{"compound": "c-In2O3", "system": "oxygen–indium divacancy (Vac_O–Vac_In), global-minimum configuration found for each charge state", "method": "DD-r²SCAN", "remark": "not checked against measurements", "ΔV_rel (q = -1, E_F = E_V) [Å3]": 3.9, "relaxation volume ΔV_rel of the -1 charge state, Fermi energy at the conduction band edge [Å3]": -1.8, "minimum dE_f/dε over defect orientations for biaxial tensile strain in the (001) plane, q = -1, E_F at the VBM [meV/%]": -71, "maximum dE_f/dε over defect orientations for biaxial tensile strain in the (001) plane, q = -1, E_F at the VBM [meV/%]": -30, "rate of change of the formation energy with uniaxial-stress tensile strain along [110], q = -1, Fermi energy at the valence band edge, lowest value over orientations [meV/%]": -53, "upper limit over orientations of the formation energy vs. tensile strain slope, uniaxial stress along [110], charge -1, Fermi energy at the valence band edge [meV/%]": 31}
{"compound": "diamond cubic Si", "space_group": "Fd-3m", "system": "interstitial Nb, in its lowest form at each charge", "method": "r2SCAN", "remark": "the spin is unsure", "ΔV_rel (q = +1, E_F = E_V) [Å3]": 9.8, "relaxation volume ΔV_rel of the +1 charge state, Fermi energy at the conduction band edge [Å3]": 7.0, "dΔE_f/dε for (001) in-plane biaxial strain (positive in tension), q = +1, ε_F = 0 at the VBM [meV/%]": -75, "strain sensitivity of the charged-state formation energy at the VBM, q = +1, uniaxial tensile stress along [110], signed per unit tensile strain [meV/%]": -35}
{"compound": "rock-salt MgO", "system": "vacancy-lithium pair (Vac_Mg–Li_Mg), global-minimum configuration found for each charge state", "method": "DD-r²SCAN", "remark": "not checked against measurements", "relaxation volume ΔV_rel of the 0 charge state [Å3]": 4.2}
{"compound": "HfO2", "space_group": "Pca21", "system": "Ti on Hf's site next to a vacancy of O, in its lowest form at each charge", "method": "r2SCAN", "remark": "not checked against measurements", "ΔV_rel (q = +2, E_F = E_V) [Å3]": -4.4, "relaxation volume ΔV_rel of the +2 charge state, Fermi energy at the conduction band edge [Å3]": -0.8, "dΔE_f/dε for (001) in-plane biaxial strain (positive in tension), q = +2, ε_F = 0 at the VBM [meV/%]": 9, "strain sensitivity of the charged-state formation energy at the VBM, q = +2, uniaxial tensile stress along [100], signed per unit tensile strain [meV/%]": -14}
{"compound": "CaSi2", "space_group": "R-3m", "system": "off-center Ca on the Si site, Si 6c site with nearest-neighbor Si at 2.38 Å", "method": "r2SCAN", "remark": "a host atom left its site as it relaxed", "point-defect relaxation volume from a 192-site supercell calculation [Å3]": 18.1, "d_min(defect–Si) [Å]": 2.66, "Ca defect-atom offset from the site center, Δr [Å]": 0.87, "net atomic charge of the Ca defect atom from Bader analysis [e]": 1.14}
{"compound": "diamond-cubic Ge", "space_group": "Fd-3m", "system": "substitutional indium, global-minimum configuration found for each charge state", "method": "HSE06", "ΔV_rel (q = -1, E_F = E_V) [Å3]": 11.6, "relaxation volume ΔV_rel of the -1 charge state, Fermi energy at the conduction band edge [Å3]": 3.5, "dΔE_f/dε for (001) in-plane biaxial strain (positive in tension), q = -1, ε_F = 0 at the VBM [meV/%]": -68, "strain sensitivity of the charged-state formation energy at the VBM, q = -1, uniaxial tensile stress along [110], signed per unit tensile strain [meV/%]": -33}
{"compound": "zinc-blende GaP", "space_group": "F-43m", "system": "vacancy of P next to interstitial H, in its lowest form at each charge", "method": "DD-r²SCAN", "remark": "not checked against measurements", "relaxation volume ΔV_rel of the 0 charge state [Å3]": -12.1, "biaxial strain coefficient of the defect formation energy ((001) plane, tensile positive), lowest value over all orientations, charge state 0 [meV/%]": -8, "largest (most positive or least negative) strain derivative of the formation energy among defect orientations, (001) biaxial tension, q = 0 [meV/%]": 251, "strain derivative of the defect formation energy for uniaxial stress along [110] (tensile strain positive), charge state 0, minimum over defect orientations [meV/%]": -4, "maximum ∂E_form/∂ε over orientations, uniaxial tension along [110] with lateral relaxation, charge state 0 [meV/%]": 140}
{"compound": "CaF2-type CoSi2", "system": "vacancy-zinc pair (Vac_Co–Zn_Co), ground-state configuration along the migration path", "method": "PBEsol", "remark": "not checked against measurements", "defect relaxation volume [Å3]": 2.2}
{"compound": "β-SiC", "system": "gallium at an interstitial site, ground-state configuration along the migration path", "method": "PBEsol", "remark": "a rival form or path lies close; not checked against measurements", "ΔV_rel (q = +3, E_F = E_V) [Å3]": 12.9, "relaxation volume ΔV_rel of the +3 charge state, Fermi energy at the conduction band edge [Å3]": 11.0}
{"compound": "anatase TiO2", "space_group": "I41/amd", "system": "vanadium (V, which isn't a vacancy) on Ti's site, in its lowest form at each charge", "method": "r2SCAN", "remark": "not checked against measurements", "relaxation volume ΔV_rel of the 0 charge state [Å3]": -1.1}
{"compound": "Si2N2O", "space_group": "Cmc21", "system": "lithium at an interstitial site, ground-state configuration along the migration path", "method": "PBEsol", "remark": "not checked against measurements", "ΔV_rel (q = +1, E_F = E_V) [Å3]": -8.4, "relaxation volume ΔV_rel of the +1 charge state, Fermi energy at the conduction band edge [Å3]": 2.0}
{"compound": "wurtzite GaN", "space_group": "P63mc", "system": "vacancy-germanium pair (Vac_N–Ge_Ga), global-minimum configuration found for each charge state", "method": "r2SCAN", "remark": "not checked against measurements", "relaxation volume ΔV_rel of the 0 charge state [Å3]": -0.9, "biaxial strain coefficient of the formation energy, (001) plane, tensile strain positive, charge state q = 0 [meV/%]": 237, "dE_f/dε (uniaxial stress ∥ [100], tensile ε > 0, q = 0) [meV/%]": 80}
{"compound": "diamond (C)", "system": "chlorine at an interstitial site, ground-state configuration along the migration path", "method": "PBEsol", "remark": "the same calculation in r2SCAN missed its lab check", "ΔV_rel (q = +1, E_F = E_V) [Å3]": 17.8, "relaxation volume ΔV_rel of the +1 charge state, Fermi energy at the conduction band edge [Å3]": 18.6}
{"compound": "α-quartz SiO2", "space_group": "P3221", "system": "scandium at the silicon position, global-minimum configuration found for each charge state", "method": "HSE06", "remark": "not checked against measurements", "ΔV_rel (q = -1, E_F = E_V) [Å3]": 24.1, "relaxation volume ΔV_rel of the -1 charge state, Fermi energy at the conduction band edge [Å3]": 7.2, "dΔE_f/dε for (001) in-plane biaxial strain (positive in tension), q = -1, ε_F = 0 at the VBM [meV/%]": -97, "rate of change of the formation energy with uniaxial-stress tensile strain along [100], q = -1, Fermi energy at the valence band edge, lowest value over orientations [meV/%]": -71, "upper limit over orientations of the formation energy vs. tensile strain slope, uniaxial stress along [100], charge -1, Fermi energy at the valence band edge [meV/%]": 3}
{"compound": "ZnTe", "space_group": "F-43m", "system": "interstitial H next to interstitial H, in its lowest form at each charge", "method": "r2SCAN", "remark": "not checked against measurements", "relaxation volume ΔV_rel of the 0 charge state [Å3]": 6.5, "biaxial strain coefficient of the defect formation energy ((001) plane, tensile positive), lowest value over all orientations, charge state 0 [meV/%]": -23, "largest (most positive or least negative) strain derivative of the formation energy among defect orientations, (001) biaxial tension, q = 0 [meV/%]": -16, "strain derivative of the defect formation energy for uniaxial stress along [110] (tensile strain positive), charge state 0, minimum over defect orientations [meV/%]": -11, "maximum ∂E_form/∂ε over orientations, uniaxial tension along [110] with lateral relaxation, charge state 0 [meV/%]": -8}
{"compound": "TiSi2", "space_group": "Fddd", "system": "nitrogen trapped by the titanium vacancy, nitrogen with 2 Si in its first coordination shell", "method": "r2SCAN", "remark": "rough, from a coarse k-mesh", "defect relaxation volume [Å3]": 2.3}